DFT (r2SCAN) run on a-InZnO (In:Zn = 1:2), O atom (bonded to 1 In and 2 Zn; 2.90 Å from the defect) at an O vacancy with one H 2.6 Å away (charge -1; as H on metal; the missing O was bonded to 2 In and 1 Zn; the metals nearest to the vacant site are Zn at 1.7 Å, In at 1.7 Å, In at 1.9 Å, In at 3.2 Å and Zn at 3.7 Å) (remark: not checked against measurements; a learned potential made the glass; metals trap two of the electrons, and in HSE06 such forms are almost never as stable as charge +1; without the cell's charged background, about 0.2 eV higher per unit of positive charge; with the core hole its sign may differ) finished: O 1s XPS binding energy shift (initial-state approximation) referenced to the mean of all O sites in the defect-free film = -0.52 eV, initial-state contribution to the O 1s binding energy shift, referenced to the same atom with no defect present = -0.16 eV
DFT (r2SCAN) run on a-GaZnO (Ga:Zn = 1:1), O atom (bonded to 1 Ga and 3 Zn; 3.33 Å from the defect) at an O vacancy (charge 0; the missing O was bonded to 1 Ga and 3 Zn; nearest metals Zn at 1.6 Å, Zn at 1.6 Å, Zn at 1.9 Å, Ga at 2.2 Å and Ga at 3.2 Å) (remark: not checked against measurements; a learned potential made the glass; with the core hole its sign may differ) finished: O 1s XPS binding energy shift (initial-state approximation) referenced to the mean of all O sites in the defect-free film = -0.23 eV, initial-state contribution to the O 1s binding energy shift, referenced to the same atom with no defect present = 0.10 eV
DFT (r2SCAN) run on amorphous Ga-Zn oxide (Ga:Zn = 1:2), O atom (of a hydroxyl; neighbours Ga at 1.87 Å (which has 4 O), Zn at 2.08 Å (4 O), Zn at 2.20 Å (4 O); H at 0.974 Å; 0.97 Å from the defect) at interstitial H (charge +1; as a hydroxyl; nearest metals Zn at 2.5 Å, Ga at 2.5 Å, Zn at 2.6 Å, Zn at 2.9 Å and Zn at 3.1 Å) (remark: not checked against measurements; a learned potential made the glass; without the cell's charged background, about 0.2 eV higher per unit of positive charge; with the core hole its sign may differ) finished: O 1s XPS binding energy shift (initial-state approximation) referenced to the mean of all O sites in the defect-free film = 1.13 eV, initial-state contribution to the O 1s binding energy shift, referenced to the same atom with no defect present = 2.06 eV
DFT (r2SCAN) run on amorphous InGaZnO4, O atom (bonded to 2 In, 1 Ga and 1 Zn; 3.43 Å from the defect) at an O vacancy with one H 4.0 Å away (charge -1; as H on metal; the missing O was bonded to 1 In, 1 Ga and 1 Zn; the metals nearest to the vacant site are Ga at 1.4 Å, In at 1.7 Å, Zn at 2.2 Å, Zn at 3.3 Å and In at 3.5 Å) (remark: not checked against measurements; a learned potential made the glass; metals trap two of the electrons, and in HSE06 such forms are almost never as stable as charge +1; without the cell's charged background, about 0.2 eV higher per unit of positive charge; with the core hole its sign may differ) finished: O 1s XPS binding energy shift (initial-state approximation) referenced to the mean of all O sites in the defect-free film = 0.21 eV, initial-state contribution to the O 1s binding energy shift, referenced to the same atom with no defect present = -0.27 eV
DFT (r2SCAN) run on amorphous oxide with a metal composition of In:Ga:Zn = 1:4:1, O atom (bonded to 2 Ga and 1 Zn; 2.87 Å from the defect) at an O vacancy (charge 0; the missing O was bonded to 1 Ga and 2 Zn; nearest metals Zn at 1.5 Å, Ga at 1.7 Å, Zn at 1.9 Å, Ga at 3.2 Å and In at 3.6 Å) (remark: not checked against measurements; a learned potential made the glass; includes a lasting rearrangement of the glass; with the core hole its sign may differ) finished: O 1s XPS binding energy shift (initial-state approximation) referenced to the mean of all O sites in the defect-free film = 0.46 eV, initial-state contribution to the O 1s binding energy shift, referenced to the same atom with no defect present = 0.61 eV